Simulation summary

Q: What does AM05 give for rhombohedral Ga2S3 (gallium(III) sulfide) in R-3c (fixed Sc2S3 cell)?
A: The density of states within about 0.2 eV of the Fermi energy is 0.132 states/eV per atom.

Task: estimate the TM result for cubic YZrCu2 in Fm-3m.
Answer: density of states within about 0.2 eV of the Fermi energy 1.148 states/eV per atom, Fermi velocity averaged over the Fermi surface 2.701 10⁵ m/s, electron spin polarization in an energy window around E_F 30.41 % and largest local spin magnetic moment μ_spin 0.286 μB